Computed values

r2SCAN+rVV10 gives O atom adsorbed on the clean Ru(0001) surface (coverage 0.99 per nm²) a shortest bond from adsorbate O to surface Ru of 1.98 Å.